Simulation summary

According to transition-state theory on HSE06-D3(BJ)//r²SCAN+rVV10 (no better than guessing on published processes), the initial uptake of Si2H6 with no inhibitor on bare Si(100), with buckled dimers (p(2×2)) versus dried amorphous SiO2, with strained, exposed Si and 1.4 free OH per nm² (precursor at 10 Pa) (remark: r2SCAN+rVV10 missed its lab check on sticking probabilities; first steps on ideal surfaces, not a film's selectivity; one patch of a glass that a learned potential made; the limits are for a further step that takes 1 s or no time; the slab has a lower form; this approach missed its lab check on selectivity; uptake on dried SiO2 may be too low) has a lower limit of log10 of the uptake rate on bare Si over that on dried SiO2 (500 °C) of 2.0, a lower limit of log10 of the uptake rate on bare Si over that on dried SiO2 (600 °C) of 1.2, a upper limit of log10 of the uptake rate on bare Si over that on dried SiO2 (500 °C) of 5.2 and a upper limit of log10 of the uptake rate on bare Si over that on dried SiO2 (600 °C) of 6.1.